Calculated properties

a mean-field microkinetic model on r²SCAN+rVV10//rev-vdW-DF2 (worse than guessing on published processes) predicts that the thermal ALD cycle WCl₅ → purge → SiH₃Cl → purge for WSi₂ on Si-terminated WSi₂(112) of the tetragonal phase (doses: 10 Pa for 2 s then 100 Pa for 10 s, with 5 s purges) (remark: this model missed its lab check; some by-products' volatility is assumed; saturation is unsure, as dense layers rebuild the surface; no growth of WSi2; that may be false, as this functional puts deposition too far uphill) has a net Si loading per cycle at T = 300 °C of 0.00 atoms/nm².
HSE06 ΔSCF predicts that a C atom (bonded to 1 C at 1.65 Å and 3 Si at 1.91 to 1.94 Å; 1.3 Å from the defect's centre; 1.3 Å into the 4H-SiC from the interface at the Si face (0001) of 4H-SiC) at a regular C-C bond with added O (charge 0; 0.5 Å into the 4H-SiC from the interface at the Si face (0001) of 4H-SiC) in a stack of 4H-SiC/SiO₂ heterostructure formed on the polar faces (model no. 4) (remark: atoms' shifts narrowly missed their lab check; one small model of the interface; a bond of the stack has broken; the named bond stays whole, and another breaks) has a C 1s CLS vs. the mean BE inside defect-free 4H-SiC of 0.70 eV.
HISS predicts that a Ge dopant on a Mg site in magnesium monoxide (MgO) (net magnetization 1 μB (q = +1), 0 μB (q = 0)) (remark: one charge is never the lowest (negative U); such barriers missed their lab check, and real ones can be far lower) has an Eb,n (classical, CC diagram, q = +1 before capture) of 0.41 eV, a Marcus barrier height for electron trapping at the defect with charge +1 of 0.44 eV, a classical hole capture barrier at charge 0 from the configuration coordinate diagram of 1.51 eV and a Marcus barrier for hole capture in charge state 0 of 0.96 eV.
HSE06 hybrid DFT predicts that Sn on Si's site near the interface of pseudomorphic Si0.75Ge0.25 on Si(001) (2.1 Å into the Si0.75Ge0.25 from interface 1, at a site bonded to 4 Si) (remark: one site in one model) has a net spin moment, q = 0 of 0.00 μB, a closest-neighbor bond length of the Sn atom, to Si, charge state 0 of 2.530 Å and a Q(Sn) from IAO analysis, charge state 0 of 0.14 e.
r2SCAN meta-GGA gives diffusion of interstitial Ni in ruthenium monosilicide (RuSi) (Pm3̄m) a QTAIM charge of Ni in the ground-state configuration of -1.01 e, a magnetic moment of the nickel atom in the minimum-energy configuration of 0 μB, a ΔV_rel (ground state) of 20.5 Å3, a shortest Ni-Si distance in the lowest-energy state of 2.02 Å and a shortest Ni-Ru distance in the lowest-energy state of 2.11 Å.
r²SCAN+rVV10 predicts that the band of the antisymmetric Si-O stretch of O bonded to C and Si (mixed with the skeletal bend at Si bonded to C and three O; O-C stretch of CH3 bonded to O; one mode per cell) at the reacting site after the step O-H* + Si(nPr)(OMe)3 → O-Si(nPr)(OMe)2* + MeOH on OH-terminated amorphous SiO₂ (4.1 OH nm⁻²) (1.5 nm² surface cell) (remark: not checked against measurements; one small patch, and a learned potential made the glass; the product may have lower forms) has a surface-normal component of the infrared intensity per cell of 0.2 km/mol.
r²SCAN with half a core hole predicts that an O atom (neighbours Ga at 1.89 Å (which has 4 O), Ga at 1.91 Å (5 O), Ga at 1.98 Å (5 O), Zn at 2.12 Å (4 O); 3.74 Å from the defect) at an O vacancy (charge +2; the missing O was bonded to 2 Ga and 1 Zn; nearest metals Zn at 2.2 Å, Ga at 2.9 Å, Ga at 3.4 Å, Ga at 3.4 Å and Zn at 3.4 Å) in amorphous Ga-Zn oxide (Ga:Zn = 2:1) (1 eV broadening, energy scale calibrated to ZnO's measured peak) (remark: such values missed their lab check; a learned potential made the glass; includes a lasting rearrangement of the glass) has an O K-edge absorption threshold (taken at a cross-section of 0.25 Mb) of 533.10 eV, a centre of gravity of the oxygen K-edge X-ray absorption spectrum over 528–548 eV of 539.59 eV, a photon energy of the 1st of 2 absorption maxima at the oxygen K edge of 535.3 eV and a position of the 2nd of 2 oxygen K-edge absorption peaks of 542.4 eV.
DD-r²SCAN gives a vacancy on the B sublattice in boron nitride (BN) (F4̄3m) (net magnetization 3 μB (q = 0), 2 μB (q = -1)) (remark: such values missed their lab check) an energy released on relaxing charge state 0 from the equilibrium geometry of charge state -1 to its own of 0.54 eV, a HR factor, q = 0, starting at the q = -1 geometry of 4.8, an effective mode energy in charge state 0, one-dimensional 0/-1 configuration coordinate of 100 meV, an energy released on relaxing charge state -1 from the equilibrium geometry of charge state 0 to its own of 0.58 eV, a HR factor, q = -1, starting at the q = 0 geometry of 4.9 and an effective mode energy in charge state -1, one-dimensional 0/-1 configuration coordinate of 109 meV.
rev-vdW-DF2//r²SCAN+rVV10 gives the removal of one surface atom as H2O(g) on WZ-ZnO(101̄0) (clean surface + 6.0 H_ads per nm²) (1.34 nm² supercell) (remark: not checked against measurements; an upper bound) an energy required for removal at the least strongly held site found, any ligands being taken from the surface of 1.32 eV.
PBEsol ΔSCF on r²SCAN+rVV10 geometries gives a surface Ta atom (bonded to 3 N, and to O and C of the adsorbate; level with the adsorbate-free surface's top heavy atom; Ta-N 2.22 to 2.27 Å, Ta-adsorbate O 2.09 Å, Ta-adsorbate C 2.36 Å) beside reacted acetic acid (split into C2H3O (on Ta), O (on Ta) and H (on Ta)) on bare θ-TaN(0001), ending in Ta (surface coverage 1.12 nm⁻²) (remark: its lab check passed, but had no case like this; the surface is metastable, as it has a lower form; other products may be lower) a Ta 4f7/2 BE shift from the substrate signal of -0.10 eV.
DD-r²SCAN predicts that a Mo dopant on a Cd site in cadmium(II) telluride (CdTe) (net magnetization 3 μB (q = +1), 4 μB (q = 0)) has a (+1/0) charge transition level above the VBM of 1.01 eV and a (+1/0) charge transition level below the CBM of 0.79 eV.
harmonic transition-state theory on optB88-vdW//rev-vdW-DF2 predicts that the reaction Ru(PhEt)(chd)* + O* → Ru(PhEt)* + cyclo[CH(O)CH2CH2CHCHCH]* on Ru(10-15) (PhEt: ethylbenzene, chd: 1,3-cyclohexadiene) (remark: the same calculation in rev-vdW-DF2 missed its lab check on barriers; a bond is so stretched that an adsorbate may be little more than its pieces; an adsorbate's ring lies on the surface, and has nearly left its metal; the saddle is only one stage's, and another may be higher; the barrier may be too low, as DFT didn't follow the whole path; the barrier may be far too high, as the path may not begin at the reactant's lowest pose; the path may not begin at the reactant's pose; DFT didn't follow the whole path; the saddle is mainly another motion than the bond's breaking) has a log10 k_fwd (s⁻¹ per site, unit coverages) at 200 °C of -17.2, a log10 k_fwd (s⁻¹ per site, unit coverages) at 300 °C of -12.0 and a log10 k_fwd (s⁻¹ per site, unit coverages) at 400 °C of -8.4.
LAK on r²SCAN geometries gives an In atom (bonded to 5 O; to 6 O without the defect; 2.58 Å from the defect) at interstitial H (charge +1; as a hydroxyl; nearest metals Ga at 2.4 Å, In at 2.6 Å, In at 2.8 Å, In at 2.9 Å and Zn at 3.2 Å) in amorphous In-Ga-Zn oxide (In:Ga:Zn = 10:1:1) (remark: such values missed their lab check, which had only other elements; a learned potential made the glass; includes a lasting rearrangement of the glass) a ¹¹⁵In nuclear quadrupole coupling constant (C_Q) of 297 MHz.
PBEsol on HSE06 geometries predicts that a Hf dopant on an Al site neighboring a vacancy on the N sublattice in aluminium nitride (AlN) (charge -1, spin 1/2, about C1 symmetry, nucleus: Al with 4 N at 1.87 to 1.90 Å, 3.32 Å from the atom with the most spin) has an e²qQ/h of ²⁷Al of 1.77 MHz and a Voronoi spin population of the atom of 0.002 electrons.
HSE06 hybrid DFT gives a Ge dopant on a Zr site neighboring a Si dopant on a Zr site in monoclinic zirconium oxide (P2₁/c) (charge +1, spin 1/2, about C1 symmetry, nucleus: O with 1 Si at 1.67 Å and 2 Zr at 2.44 to 2.61 Å, 2.14 Å from the atom with the most spin) a ¹⁷O A-tensor eigenvalue of smallest magnitude of -8.04 MHz, a ¹⁷O HFC principal value Aii (second largest in magnitude) of -9.11 MHz, a ¹⁷O HFC principal value Aii (greatest in magnitude) of -201 MHz and a core correction A1c to the ¹⁷O Fermi-contact hyperfine coupling of 54.9 MHz.
r²SCAN+rVV10 predicts that the reaction Ge-Ge + H2 → Ge-H + H-Ge of one molecule with one Ge-Ge bond in a-GeSe (at one 2.65 Å bond picked for a low transition state, with the attacked Ge bonded to 2 Se and 2 Ge, and the leaving Ge to 2 Se and 2 Ge at angles of 92°, 114° and 116° to the bond, before the molecule comes) (remark: a learned potential made the glass) has a partial charge of the attacked germanium from Bader analysis of 0.47 e and a QTAIM charge of the leaving Ge atom of 0.50 e.
harmonic transition-state theory on r²SCAN+rVV10//rev-vdW-DF2 predicts that the loss of one H atom from adsorbed (CH₃)₃CNH₂ to the Mo(110) surface, leaving CH₃C(CH₂)(CH₃)NH₂* and H*, at a (CH₃)₃CN precoverage of 2.9 per nm² (supercell area of 1.75 nm²) (remark: the same calculation in rev-vdW-DF2 missed its lab check on clean surfaces' barriers; may be too fast, as any rise to the separated fragments isn't counted) has a log10(k1/s⁻¹), forward step, T = 200 °C of 5.7, a log10(k1/s⁻¹), forward step, T = 300 °C of 6.8, a log10(k1/s⁻¹), forward step, T = 400 °C of 7.6 and a log10(sr) at 300 °C, with sr the reactive sticking coefficient without blocking by the layer of -6.9.
HSE06 hybrid DFT predicts that a S dopant on an O site neighboring a vacancy on the O sublattice in m-hafnium dioxide (O sites: CN = 3 to Hf, d_avg = 2.08 Å, and CN = 3 to Hf, d_avg = 2.08 Å, M = 0 μB (q = +2), 1 μB (q = +1), metastable at q = +1) (remark: it has rearranged away from the named sites) has a (+2/+1) charge transition level above the VBM of 4.35 eV and a (+2/+1) charge transition level below the CBM of 1.37 eV.
ωB97M-V//r²SCAN+rVV10 predicts that the reaction Al* + 3 F* + 3 Hdmae(g) → Al vacancy + Al(dmae)3(g) + 3 HF(g) (dmae = 2-dimethylaminoethoxide) at a top Al atom (originally bonded to 3 O and 3 F) on fluorinated α-Al2O3(0001), with 15.3 F per nm² (1.37 nm² cell) (remark: r2SCAN+rVV10 missed its lab check on which materials etch) has an overall ΔE per removed atom of 4.36 eV.
r²SCAN+rVV10 predicts that the reaction CuCl2(NH3)* + 2 H* (on O) → Cu vacancy holding 2 H + CuCl2(NH3)(g) at a top Cu atom (originally bonded to 3 O) on pristine CuO(111) surface (1.39 nm² supercell) (remark: not checked against measurements; a state may be metastable; another spin state is close in energy; r2SCAN+rVV10 distorts this crystal's cell) has an energy change on desorption of the etch product of 2.81 eV.
ωB97X-D3(BJ) gives the InCl₃···H₂O₂ precursor complex on the gas-phase protolysis pathway to In(OOH)Cl₂ + HCl (spin singlet) an In–Cl distance (bond broken in the reaction) of 2.33 Å, an In-Cl Mayer bond order (bond broken by the reaction) of 0.92, a H–O distance (bond broken in the reaction) of 0.98 Å, a H-O Mayer bond order (bond broken by the reaction) of 0.92, an indium–oxygen distance for the bond that the reaction forms of 2.31 Å and a MBO(In–O) for the bond formed during the reaction of 0.33.
transition-state theory on r²SCAN+rVV10 gives the reaction Si2H6 → SiH3* + SiH3* (dissociative adsorption) on adsorbate-free Cu(111) (0.88 nm² supercell) (remark: this method missed its lab check on barriers; the saddle may be that of another motion) a log10 of the rate constant in s⁻¹ from the adsorbed state at 100 °C of 11.9.
RPBE//r²SCAN+rVV10 predicts that the removal of one surface atom as H2O(g) on hydroxylated bixbyite Y₂O₃(111) (3.1 bridging OH/nm²) after adsorption of 4.1 HCl/nm² (1.94 nm² supercell) (remark: not checked against measurements; a rebuilt layer, which a real surface needn't reach; an upper bound) has an energy required for removal at the least strongly held site found, any ligands being taken from the surface of 0.34 eV.
ωB97M-V//ωB97X-D3(BJ) predicts that gaseous Sc(allyl)3 (name: tris(allyl)scandium) has a C 2p character of the orbital vacated on vertical ionization of 95 % and an RMS radius of the orbital vacated by vertical ionization of 2.5 Å.